{"formula": "V4Mo3Fe", "sg": "P4/mmm", "xc": "SevenNet-0 (machine-learned potential)", "lowest zone-centre optic mode frequency (negative when imaginary) [1/cm]": 40.22}